Simulation summary

With r²SCAN on HSE06 geometries, we obtain for Fe on Ge's site in diamond-cubic Ge [Fd-3m] (at the measured lattice, charge -2, spin 2, about D2d symmetry, nucleus: Ge with 4 Ge at 2.43 to 2.46 Å, 4.01 Å from the atom with the most spin, mean of 4 alike) (remark: the isotropic part lacks core polarization) an isotropic ⁷³Ge hyperfine constant of -1.24 MHz and a ⁷³Ge axial hyperfine parameter b (defined by A∥ = a + 2b) of -0.11 MHz.